r2SCAN+rVV10 gives Ba4RhPd (space group C2/c, monoclinic) a bulk modulus K of 12 GPa.